First-principles data

With r²SCAN, we obtain for Ti2ScCaBa2O9 (P-3m1) a cell length a of 5.666 Å, a c-axis length of 6.963 Å, a crystallographic density Dx of 5.141 g/cm3 and a mean nearest-neighbour distance of 2.128 Å.
With rVV10, we obtain for C4Te6 (P2_1/c) (at 4 GPa) a cell length a of 6.218 Å, a b-axis lattice constant of 7.285 Å, a c-axis length of 10.95 Å, a crystallographic density Dx of 5.726 g/cm3, a mean nearest-neighbour distance of 1.925 Å and a minimum first-shell coordination distance d_min of Te of 2.056 Å.
With r²SCAN, we obtain for Cu2SO3 (P2_1/c) (+1.6% biaxial strain in the (010) plane) a cell length a of 4.308 Å, a b-axis lattice constant of 7.162 Å, a c-axis length of 9.630 Å, a crystallographic density Dx of 4.946 g/cm3, a mean nearest-neighbour distance of 1.706 Å and a minimum first-shell coordination distance d_min of S of 1.520 Å.
With r²SCAN+D3(BJ), we obtain for CuSnO2 (copper tin oxide) (C2/m) (-4.5% biaxial strain in the (010) plane) a cell length a of 10.33 Å, a b-axis lattice constant of 5.079 Å, a c-axis length of 5.463 Å, a crystallographic density Dx of 5.847 g/cm3, a mean nearest-neighbour distance of 1.988 Å and a minimum first-shell coordination distance d_min of O of 1.922 Å.
With r²SCAN, we obtain for Sn4SiCGe4 (P1) (+0.5% biaxial strain in the (001) plane) a cell length a of 5.814 Å, a b-axis lattice constant of 7.024 Å, a c-axis length of 7.054 Å, a crystallographic density Dx of 5.554 g/cm3, a mean nearest-neighbour distance of 2.312 Å and a minimum first-shell coordination distance d_min of Ge of 2.422 Å.
Calculations on In2Se (C2/m) (-1.2% biaxial strain in the (100) plane) with GGA-PBEsol yield a cell length a of 11.95 Å, a b-axis lattice constant of 4.296 Å, a c-axis length of 7.865 Å, a crystallographic density Dx of 6.547 g/cm3, a mean nearest-neighbour distance of 2.814 Å and a minimum first-shell coordination distance d_min of Se of 2.776 Å. In experiments on unstrained In2Se (phase not stated), the density is 6.17 g/cm³.
With GGA-PBEsol, we obtain for KNaTa2O6 (potassium sodium tantalum oxide) (Amm2) (+1.5% biaxial strain in the (100) plane) a cell length a of 7.883 Å, a b-axis lattice constant of 5.698 Å, a c-axis length of 5.698 Å, a crystallographic density Dx of 6.746 g/cm3, a minimum first-shell coordination distance d_min of K of 2.770 Å and a longest K–X distance (X = first-shell neighbor) of 2.928 Å.
With r²SCAN, we obtain for Ba2HfNbO6 (barium hafnium niobium oxide) (Fm-3m) (+1% biaxial strain in the (111) plane) a cell length a of 8.295 Å, a crystallographic density Dx of 7.473 g/cm3, a mean nearest-neighbour distance of 2.228 Å, a minimum first-shell coordination distance d_min of O of 2.052 Å, a longest O–X distance (X = first-shell neighbor) of 2.096 Å and a perpendicular strain ε⊥ along the (111) normal of -0.793 %.